Computed values

We ran DFT (r2SCAN) on InGe14As in F-43m, No. 216 and found that its cell volume per atom is 24 Å3/atom.

When CuGe12Si16P3 in P1 is calculated with DFT (r2SCAN), the cell volume per atom is 21 Å3/atom.

When FeMnB in Cmcm, No. 63 is calculated with DFT (r2SCAN), the cell volume per atom is 10 Å3/atom.

When TaIrRuSe6 in P-31c, No. 163 is calculated with r2SCAN+rVV10, the cell volume per atom is 20 Å3/atom.